Calculated properties

WOCl4 (I4), +1% biaxial strain in the (001) plane by rVV10 → ΔE vs. the undeformed cell 0.418 meV atom⁻¹, mean in-plane stress σ_∥ (positive = tensile) 0.278 GPa
Mg₆In₂C (P4/mmm) by MACE-MPA-0 (machine-learned potential) (remark: without LO-TO splitting) → highest Γ-point phonon frequency 440 cm⁻¹
CaF2-type NiSi₂, +2% (001) biaxial strain, out-of-plane dimension fixed by HSE06 hybrid DFT → min. optical phonon freq. at Γ (imag. as negative) 285.9 cm⁻¹
Sc₂AsO (R3̄m) by r2SCAN meta-GGA → ab-plane ρ × λ 15.67 10⁻¹⁶ Ω m², product of resistivity and electron mean free path along the c direction 12.45 10⁻¹⁶ Ω m²
KLi3TiS4 (P-43m) by HSE06 hybrid DFT → cell length a 6.112 Å, crystal density 1.717 g cm⁻³, nearest-neighbor distance averaged over all atoms 2.426 Å
Ti₆Mn₃TlIn₂ (Cmmm) by BEEF-vdW → volume per atom 17 Å3/atom
AlB₃N₄ (P4̄m2) by AFQMC → E_coh 6.280 eV/atom
LiRhS₂ (P3̄m1), shear strain of +3% between the [0001] and [11̄00] directions by DFT (PBEsol) → ΔE vs. the undeformed cell 1.376 meV atom⁻¹, shear stress τ 0.952 GPa
MnNi3S4 (P-43m) by PET-OMat-S (machine-learned potential) → min. optical phonon freq. at Γ (imag. as negative) 110.2 cm⁻¹
LuAg2In (Fm-3m) by LDA (VWN) → mean density of states in a window of roughly ±0.2 eV centred on E_F 0.360 states/eV per atom, avg. Fermi velocity v_F 7.729 10⁵ m/s
Hf₃WAl₂ (P3̄m1) by DFT (PBEsol) → volume per atom 18 Å3/atom
YCu4Ag (F-43m) by optB86b-vdW → E_f -0.2 eV/atom
ZrIrCuZn (I-4m2) by DFT-LDA → theoretical band-gap energy 0.0 eV
Mg3VRh4 (P4/mmm) by DFT (PBEsol) → E_f -0.5 eV/atom
MgZnGeSeS₃ (P1) by evGW0@PBEsol → theoretical band-gap energy 3.5 eV
Ti₂NP (R3m), fixed Ti₂NAs cell by DFT (PBEsol) → theoretical band-gap energy 0.0 eV
HfPdCoSi₂ (I4̄m2) by optB88-vdW → mean density of states in a window of roughly ±0.2 eV centred on E_F 0.640 states/eV per atom
LaAuAs (P6₃/mmc) by HISS → single-crystal elastic constant C33 124.2 GPa, single-crystal elastic constant C44 51.25 GPa, Hill-averaged Poisson ratio 0.267, longitudinal sound velocity v_l (polycrystalline) 4.130 km/s, aggregate shear-wave velocity V_S 2.329 km/s, Debye temperature from elastic constants 268.5 K
Hf₂SnSSe₅ (Cm) by r²SCAN+D3(BJ) → volume per atom 25 Å3/atom
GaAl3P3N (Pmm2) by PET-OMAD-S (machine-learned potential) → volume per atom 17 Å3/atom
Pb4MgSe2Te3 (R3m) by DFT (PBEsol) → theoretical band-gap energy 0.4 eV
ilmenite-type ZnTiO₃, +2.4% (0001) biaxial strain, out-of-plane dimension fixed by r²SCAN+D3(BJ)-ATM → static relative permittivity 30; vs measured: unstrained ZnTiO3 (R-3): static permittivity = 20 (at 1 MHz)
KNa₂SbO₄ (I4̄2m) by TASK → m_e* 0.71 m_0
BaScAgSe₃ (Cmcm) by GAM → m_e* 0.94 m_0